Calculated properties

Compound & Symmetry & Case & Theory & Remark & Result \\
\hline
lanthanum interstitial in hydrogenated SiCN glass, 39 at.% hydrogen & - & charge 0, mean over cells' lowest sites & HSE06 on r²SCAN geometries & not checked against measurements; the glass is a bond-switching model & solution energy with a gas-phase La atom as reference -3.84 eV \\
cobalt disilicide (CoSi$_{2}$) & Fm$\bar{3}$m & Co-site Mo (MoCo) & r2SCAN & not checked against measurements & dissolution energy of Mo with elemental bulk Mo and Co as reference states 2.62 eV \\
single Na atom inserted into an amorphous SiN:H network with 20 at.% H & - & charge +1, Fermi level at mid-gap, mean over cells' lowest sites & r2SCAN & not checked against measurements; the glass is a bond-switching model; the guest binds to a flaw of the glass in some cells & solution energy with bulk sodium as the reference state -1.04 eV; solution energy with a gas-phase Na atom as reference -2.12 eV \\
glassy SiO$_{2}$ & - & one Ne atom, at one cell's lowest site, centred 3.02 Å from the nearest atom of the undisturbed glass, closest contact Ne to O 3.04 Å & r²SCAN+rVV10 & not checked against measurements; a learned potential made the glass & solution energy (relative to the free gas, negative if bound) -0.16 eV; zero-point correction to the dissolution energy 0.01 eV \\
single Ga atom inserted into an amorphous SiN:H network with 20 at.% H & - & charge +1, Fermi level at mid-gap, mean over cells' lowest sites & r²SCAN+rVV10 on r²SCAN geometries & not checked against measurements; the glass is a bond-switching model; the guest binds to a flaw of the glass in some cells & solution energy with bulk gallium as the reference state 1.06 eV; solution energy with a gas-phase Ga atom as reference -1.98 eV \\
amorphous Si4O5N2 & - & one Xe atom, at one cell's lowest site, centred 2.83 Å from the nearest atom of the undisturbed glass, closest contact Xe to O 3.00 Å & r²SCAN on r²SCAN+rVV10 geometries & not checked against measurements; a learned potential made the glass & solution energy (relative to the free gas, negative if bound) 0.82 eV \\
Rh & Fm-3m & La on Rh's site & RPBE on r²SCAN geometries & not checked against measurements & impurity formation energy of La with μ_La = E$_{bulk}$(La) 0.39 eV \\
Au interstitial in a-Pd$_{78}$Cu$_{6}$Si$_{16}$ & - & relaxed from the largest voids, mean over sites & PBEsol on r²SCAN geometries & not checked against measurements; a learned potential made the glass & solution energy with bulk gold as the reference state 0.55 eV \\
titanium aluminide (TiAl) & P4/mmm & B interstitial (B$_\text{i}$), most stable site, B next to 2 Al and 4 Ti, B taken from α-rhombohedral B & r²SCAN+rVV10 on rescaled r²SCAN geometries & not checked against measurements; run without spin, though r2SCAN would give the crystal moments & E$_{sol}$ (no ZPE) 0.09 eV \\
NiSi & Pnma & interstitial In & optB86b-vdW on r²SCAN geometries & not checked against measurements; it pushes an atom of Ni off its site & impurity formation energy of In with μ_In = E$_{bulk}$(In) 3.78 eV \\
OsAl & Pm-3m & C trapped at a vacancy of Al, C next to 4 Os and 1 Al, including the vacancy's formation, C taken from diamond, removed Al referred to the pure element & r2SCAN & not checked against measurements & E$_{sol}$ (no ZPE) 4.06 eV \\
nickel monoaluminide (NiAl) & Pm$\bar{3}$m & Ni-site Ga (GaNi) & optB86b-vdW on r²SCAN geometries & not checked against measurements & dissolution energy of Ga with elemental bulk Ga and Ni as reference states 1.83 eV \\
diniobium nitride (Nb$_{2}$N) & P$\bar{3}$1m & N-site Co (CoN), the lowest of the inequivalent sites & RPBE on r²SCAN geometries & not checked against measurements & dissolution energy of Co with bulk Co and N$_{2}$ as reference states 4.84 eV \\
TiAlN$_{2}$ & I4$_{1}$/amd & Sn interstitial (Sn$_\text{i}$), an ordered alloy & RPBE on r²SCAN geometries & not checked against measurements; a lower, disordered structure isn't counted; it pushes an atom of Al off its site & impurity formation energy of Sn with μ_Sn = E$_{bulk}$(Sn) 13.58 eV \\
Ru interstitial in a-HfSiO$_{4}$ & - & charge +2, Fermi level at mid-gap, mean over cells' lowest sites & PBEsol on r²SCAN geometries & not checked against measurements; a learned potential made the glass; this method may prefer other sites & solution energy with bulk ruthenium as the reference state 4.05 eV; solution energy with a gas-phase Ru atom as reference -3.71 eV \\
scandium trialuminide (Al$_{3}$Sc) & Pm$\bar{3}$m & N interstitial (N$_\text{i}$), most stable site, N next to 4 Al and 2 Sc, N taken from N2 gas & r²SCAN+rVV10 on rescaled r²SCAN geometries & not checked against measurements & E$_{sol}$ (no ZPE) -0.77 eV; solution energy including r2SCAN zero-point energy -0.76 eV \\